Ba1 F6 Na1 V1 (P312), (0001) biaxial strain, ε = -1%
functional: sX-LDA
calculated band-gap energy: 5.2 eV

La1 Rh1 Si2 (Cmcm), uniaxial strain ∥ [010]: +2%, transverse dimensions constant
functional: DFT-PBEsol
calculated band-gap energy: 0.0 eV
experiment: unstrained La1 Rh1 Si2 (oC16 (CeNiSi2 type), Cmcm): band gap = 0 eV (a metal, no gap)

Co2 Fe13 (C2/m)
functional: DFT-HSE06
calculated band-gap energy: 0.0 eV

Na2 Se4 Si1 Zn1 (I-4), P = 4 GPa
functional: MS2
calculated band-gap energy: 2.9 eV

palmierite-type Ba3Nb2O8, (0001) biaxial strain, ε = +0.5%
functional: DFT-HSE06
calculated band-gap energy: 6.1 eV

Cd1 Hg3 Mg4 S2 Se6 (Cm), under uniaxial strain of -2% in the [010] direction
functional: DFT-HSE06
calculated band-gap energy: 1.2 eV

Co5 Ir2 Pt3 (P3m1), (0001) biaxial strain, ε = +0.75%
functional: PBEsol+DMFT
calculated band-gap energy: 0.0 eV

B1 Ga1 N2 (P3m1)
functional: DFT-HSE06
calculated band-gap energy: 4.8 eV

Al4 Ni1 Ti1 (F222)
functional: HSEsol+SOC
calculated band-gap energy: 0.0 eV

Na3 Sb1 Te4 (I-43m)
functional: DFT-PBEsol
calculated band-gap energy: 0.0 eV

Cu2 Ir1 Mo4 Rh1 (P4/mmm), (001) biaxial strain, ε = -1.5%
functional: DFT (LDA)
calculated band-gap energy: 0.0 eV

B1 C3 Nb3 (Imm2)
functional: DFT-PBEsol
calculated band-gap energy: 0.0 eV

ordered Zr0.25Ti0.75Te2 (R-3m)
functional: HSE06+D3(BJ)
calculated band-gap energy: 0.0 eV

Hf6SnSi (Pm-3), on the lattice of Hf6WSi
functional: MS-PBEl
calculated band-gap energy: 0.0 eV

Pb2Cu2ZnO2S2 (I4/mmm)
functional: DFT-r2SCAN
calculated band-gap energy: 0.9 eV

Ti2Fe3Al (P4/mmm), +1% uniaxial strain along [001]
functional: DFT-r2SCAN
calculated band-gap energy: 0.0 eV

Ru3 Ti1 (I4/mmm), at the lattice parameters of TiAl3
functional: DFT-HSE06
calculated band-gap energy: 0.0 eV

Ag2 S3 Si1 (Cc)
functional: DFT-HSE06
calculated band-gap energy: 2.5 eV

HfSn3O8 (P422)
functional: DFT-PBEsol
calculated band-gap energy: 1.5 eV

PbSnMgSe3 (P21/m)
functional: DFT-HSE06
calculated band-gap energy: 1.5 eV

Nb1 Pd1 Si1 (Pnma), +2.4% biaxial strain parallel to (010), zero out-of-plane strain
functional: DFT-HSE06
calculated band-gap energy: 0.0 eV

Pb1 Sn2 Te4 Zn1 (P4mm), P = 8 GPa
functional: optB88-vdW
calculated band-gap energy: 0.0 eV

B3 Ru2 (P6_3/mmc)
functional: DFT-HSE06
calculated band-gap energy: 0.0 eV

C6H4F8N2O6 (P-1)
functional: rVV10
calculated band-gap energy: 4.2 eV

C18H14O2S2 (P-1), at 4 GPa
functional: HSE06+D3(BJ)
calculated band-gap energy: 1.2 eV

Ba1 Ca2 O1 P2 Sr1 (I4mm)
functional: DFT-HSE06
calculated band-gap energy: 1.5 eV

Ca3 Co1 O1 (Pm-3m)
functional: DFT-HSE06
calculated band-gap energy: 0.0 eV

Co5 Ni2 Pd1 (R3m)
functional: DFT-PBEsol
calculated band-gap energy: 0.0 eV

Co2 Y3 Zn1 (P4/mmm)
functional: DFT-HSE06
calculated band-gap energy: 0.0 eV

Hf4Ag3PdCu4 (Pmm2)
functional: SOGGA
calculated band-gap energy: 0.0 eV

Ir3 Pt4 W1 (I4/mmm)
functional: DFT-PBEsol
calculated band-gap energy: 0.0 eV

GeSb6S10 (R-3m)
functional: B1WC
calculated band-gap energy: 0.9 eV